Simulation summary

| Compound | Space group | Functional | Mean Bader basin volume (Zn) [Å³] | Mean Bader basin volume (C) [Å³] | Mean Bader basin volume (O) [Å³] | Mean Bader basin volume (N) [Å³] | Mean Bader basin volume (H) [Å³] |
|---|---|---|---|---|---|---|---|
| C4H3N3O4Zn | No. 29 | r2SCAN+rVV10 | 10.3 | 8.6 | 16.3 | 11.8 | 5.9 |